First-principles data

When randomly placed interstitial H atoms in Co (P63/mmc) (3.1 per 100 lattice sites, begun with parallel moments) is calculated with DFT (PBEsol), the typical nearest-neighbor distance d(H–H) is 4.82 Å, the typical nearest-neighbor distance from H to Co is 1.76 Å and the typical nearest-neighbor distance d(Co–Co) is 2.43 Å.